First-principles data

compound & symmetry & case & theory & remark & result \\
\hline
scheelite gadolinium orthoniobate & - & under biaxial strain of -1.2% in the (001) plane & CHGNet 0.3.0 (machine-learned potential) & - & strain energy 2.844 meV per atom; avg. in-plane stress (+ = tension) -2.851 GPa \\
Pd3Co intermetallic & P6_3/mmc & under biaxial strain of +1.5% in the (0001) plane & MEAM (force field) & - & strain energy 8.147 meV per atom; avg. in-plane stress (+ = tension) 6.064 GPa \\
V2CrRuN4 & P3m1 & -3.6% uniaxial strain along [1-100] & PET-OMAD-S (machine-learned potential) & - & strain energy 16.03 meV per atom; σ_uniaxial (tensile > 0) -17.56 GPa \\
CsKAu2Cl8 & C2 & +3% shear strain between [010] and [001] & PET-MAD-S 1.6+D3(BJ) (machine-learned potential) & - & strain energy 0.934 meV per atom; shear stress τ 0.334 GPa \\
carbon oxysulfide & R3m & under biaxial strain of +1% in the (10-10) plane & r²SCAN+D3(BJ) & - & strain energy 0.239 meV per atom; avg. in-plane stress (+ = tension) 0.180 GPa \\
zircon-type lutetium vanadate & I4_1/amd & under biaxial strain of +1.5% in the (001) plane & DFT-PBEsol & - & strain energy 4.135 meV per atom; avg. in-plane stress (+ = tension) 3.713 GPa \\
Ba2LaTaO6 (barium lanthanum tantalum oxide) & C2/m & under uniaxial strain of -0.5% in the [100] direction & CHGNet 0.3.0 (machine-learned potential) & - & strain energy 0.126 meV per atom; σ_uniaxial (tensile > 0) -0.517 GPa \\
monoclinic AlNbO4 & C2/m & +1.5% uniaxial strain along [010], other dimensions held & DFT-r2SCAN & - & strain energy 2.822 meV per atom; σ_uniaxial (tensile > 0) 5.041 GPa \\
L21 TaCo2Al & - & under biaxial strain of +0.5% in the (001) plane & EAM (force field) & - & strain energy -0.008 meV per atom; avg. in-plane stress (+ = tension) 0.009 GPa \\
ZrNbW4Cr2N4 & I4mm & +1.2% uniaxial strain along [001] & DFT-r2SCAN & doubtful & strain energy 2.161 meV per atom \\
In4N3P & Cm & under biaxial strain of +2.4% in the (001) plane, other dimensions fixed & GFN1-xTB (tight binding) & - & strain energy 10.94 meV per atom; avg. in-plane stress (+ = tension) 3.533 GPa \\
Sb4Te3 & R-3m & under uniaxial strain of -1.2% in the [0001] direction & r²SCAN+D3(BJ) & - & strain energy 0.383 meV per atom; σ_uniaxial (tensile > 0) -0.319 GPa \\
Zr3Ga3Al2 intermetallic & Pmmm & under biaxial strain of +1.5% in the (100) plane & PET-OMat-S (machine-learned potential) & - & strain energy 4.558 meV per atom; avg. in-plane stress (+ = tension) 2.345 GPa \\
beta-gallium(II) selenide & - & under uniaxial strain of +1% in the [11-20] direction & MACE-MPA-0+D3(BJ) (machine-learned potential) & - & strain energy 0.607 meV per atom; σ_uniaxial (tensile > 0) 0.775 GPa \\
tin(II) sulfide & P2_1/m & under biaxial strain of +1.5% in the (010) plane & PET-MAD-S 1.6 (machine-learned potential) & - & strain energy 1.317 meV per atom; avg. in-plane stress (+ = tension) 0.529 GPa \\
Fe4CoNi15 intermetallic & P4/mmm & [110] axis strained by -3%, remaining dimensions unchanged & SevenNet-l3i5 (machine-learned potential) & - & strain energy 11.13 meV per atom; σ_uniaxial (tensile > 0) -11.28 GPa \\
SrLu2HfO6 (strontium lutetium hafnium oxide) & R-3 & under biaxial strain of +2% in the (0001) plane & DFT-PBEsol & - & strain energy 10.59 meV per atom; avg. in-plane stress (+ = tension) 5.903 GPa \\
ordered YSc0.5Al0.5N2 & C2/m & under uniaxial strain of +1% in the [010] direction & DFT (LDA) & - & strain energy 1.056 meV per atom; σ_uniaxial (tensile > 0) 2.860 GPa \\
Mn2Co2Al7 & C2/m & -1% biaxial strain in the (001) plane & MACE-MPA-0 (machine-learned potential) & - & strain energy 1.829 meV per atom; avg. in-plane stress (+ = tension) -2.236 GPa \\
Ga3NAs2 & I-4m2 & -0.8% biaxial strain in the (001) plane & DFT-r2SCAN & - & strain energy 1.165 meV per atom; avg. in-plane stress (+ = tension) -1.293 GPa \\
Ca4GeTe2S3 & C2 & under uniaxial strain of -2.4% in the [100] direction & DFT-r2SCAN & - & strain energy 4.125 meV per atom; σ_uniaxial (tensile > 0) -2.010 GPa \\
C4H6N4O3S2 & P-1 & under biaxial strain of -1% in the (100) plane & r²SCAN+D4 & - & strain energy 0.157 meV per atom; avg. in-plane stress (+ = tension) -0.257 GPa \\
TcPt3O6 (technetium platinum oxide) & Cmmm & under biaxial strain of +1.5% in the (010) plane & PET-MAD-S 1.6 (machine-learned potential) & doubtful: it relaxed to a cell whose proportions differ from the given one's by over 8% & strain energy 5.650 meV per atom; avg. in-plane stress (+ = tension) 5.329 GPa \\
alpha-quartz germanium oxide & P3_121 & under uniaxial strain of -2% in the [0001] direction & rigid-ion Morse (force field) & - & strain energy 0.792 meV per atom; σ_uniaxial (tensile > 0) -0.792 GPa \\
Mo4WAl intermetallic & C2/m & under biaxial strain of +2% in the (001) plane, other dimensions fixed & DFT-r2SCAN & doubtful & strain energy 21.28 meV per atom \\
ordered Hf0.5Ti0.5Br3 & P-31m & under biaxial strain of +4.5% in the (11-20) plane, other dimensions fixed & rev-vdW-DF2 & doubtful & strain energy 16.30 meV per atom \\
CaZrSiGeO7 & P1 & -0.8% biaxial strain in the (001) plane & DFT-PBEsol & - & strain energy 1.263 meV per atom; avg. in-plane stress (+ = tension) -1.688 GPa \\
Pb3Sn2Se5 (lead tin selenide) & I4/mmm & under biaxial strain of -0.5% in the (001) plane & vdW-DF2 & - & strain energy 0.573 meV per atom; avg. in-plane stress (+ = tension) -0.546 GPa \\
barium sulphide & P6_3/mmc & shear strain of +2.25% between the [0001] and [11-20] directions & PET-OMat-S (machine-learned potential) & - & strain energy 1.122 meV per atom; shear stress τ 0.486 GPa \\
Mo6Al7 & R-3m & -2% uniaxial strain along [0001] & PET-OMAD-S (machine-learned potential) & - & strain energy 6.224 meV per atom; σ_uniaxial (tensile > 0) -6.886 GPa \\
In6S7 & P21/m & -1.5% biaxial strain in the (001) plane & MACE-MPA-0 (machine-learned potential) & - & strain energy 2.587 meV per atom; avg. in-plane stress (+ = tension) -1.167 GPa \\
CaRhCoP2 (calcium rhodium cobalt phosphide) & I-4m2 & under biaxial strain of -0.75% in the (100) plane & PET-OMat-S (machine-learned potential) & - & strain energy 1.215 meV per atom; avg. in-plane stress (+ = tension) -1.768 GPa \\